Within DFT-PBEsol, a monolayer of GeTe isostructural with SnS (in a form that is relaxed from a start with the two planes slid opposite ways, and the metals close together between the chalcogens, on the polar form's lattice) (remark: not checked against measurements; the gap closes, so it's sensitive to the k-mesh) is found to have an energy relative to the polar phase of 138.41 meV per 4-atom cell.